DFT results

With r²SCAN, we obtain for tetragonal CaTi₂O₅ (P4₂/mnm) (ISPIN = 1) a formation energy of -3.3 eV per atom. Calculations on rhombohedral Sc₄Fe₂NiBe (R3̄m) with r²SCAN yield a shear modulus of 50 GPa and a Young's modulus of 125 GPa. Calculations on orthorhombic RuSi₃ (Cmce) with r²SCAN yield a volume of 15 Å³ per atom. With DFT (HSE06), we obtain for rhombohedral MgFe₂Al₂GeV₂O₁₂ (R3) (start: HSE06) a band gap of the HSE06 run from which G0W0 starts of 1.66 eV. With r2SCAN+U, we obtain for monoclinic iron(III) oxide (C2/m) a density of 4.78 g/cm³ and an energy above competing phases of 45 meV/atom. In the lab, Fe2O3 (haematite, R-3c) shows a density of 5.2 g/cm³. With r²SCAN, we obtain for K2RuTaO6 (Cmmm) a formation energy of -2.2 eV per atom. With r²SCAN, we obtain for CoMoN2 (P63/mmc) a bulk modulus of 277 GPa. With r²SCAN, we obtain for the (110) surface of tetragonal TaNbO₄ (I4₁md) an ionization energy of 4.9 eV.